Simulation summary

We ran ωB97M-V/SMD//B3LYP-D4 with 12 explicit outer waters on the monocation [Cr(C6H6O7)(H2O)4]⁺ in water solution (octahedral, quartet, ligand bound by 1 alcohol O and 1 carboxyl O, protonated at carboxyl O ×2; ligand, in any protonation state: citrate) and found that its total outer-water charge (IAO) is 0.50 e. We ran ωB97M-V/SMD//B3LYP-D4 with 12 explicit outer waters on aqueous [Hf(C2H4NO2)2(OH)4]²⁻ (pentagonal bipyramidal, singlet, ligand bound by 2 amine N and 1 carboxyl O; ligand, in any protonation state: glycinate) and found that its total outer-water charge (IAO) is -0.78 e. When aqueous [Hg(SO4)2(H2O)4]²⁻ (octahedral, singlet, ligand bound by 2 sulfuryl O; ligand, in any protonation state: sulfate) is calculated with ωB97M-V/SMD//B3LYP-D4 with 12 explicit outer waters, the total outer-water charge (IAO) is -0.36 e. We ran ωB97M-V/SMD//B3LYP-D4 with 12 explicit outer waters on [Al(C2H4NO2)(H2O)4]²⁺(aq) (octahedral, singlet, ligand bound by 1 amine N and 1 carboxyl O; ligand, in any protonation state: glycinate) and found that its total outer-water charge (IAO) is 0.62 e. When [Ni(H2PO4)3(H2O)3]⁻ in aqueous solution (octahedral, triplet, ligand bound by 3 phosphoryl O, protonated at phosphoryl O ×6; ligand, in any protonation state: phosphate) is calculated with ωB97M-V/SMD//B3LYP-D4 with 12 explicit outer waters, the total outer-water charge (IAO) is 0.07 e. When [Cd(H2PO4)2(H2O)4] dissolved in water (octahedral, singlet, ligand bound by 2 phosphoryl O, protonated at phosphoryl O ×4; ligand, in any protonation state: phosphate) is calculated with ωB97M-V/SMD//B3LYP-D4 with 12 explicit outer waters, the total outer-water charge (IAO) is 0.15 e. When [VF(OH)3(H2O)2]⁻ in aqueous solution (geometry: octahedral, multiplicity: 3) is calculated with ωB97M-V/SMD//B3LYP-D4 with 12 explicit outer waters, the total outer-water charge (IAO) is -0.28 e. We ran ωB97M-V/SMD//B3LYP-D4 with 12 explicit outer waters on [Au(C2H8N2)(OH)(H2O)]²⁺(aq) (square planar, singlet, ligand bound by 2 amine N; ligand, in any protonation state: ethylenediamine) and found that its total outer-water charge (IAO) is 0.40 e. We ran ωB97M-V/SMD//B3LYP-D4 with 12 explicit outer waters on the monocation [Y(NO3)(OH)(H2O)5]⁺ in water solution (dodecahedral, singlet, ligand bound by 2 O; ligand, in any protonation state: nitrate) and found that its total outer-water charge (IAO) is 0.32 e.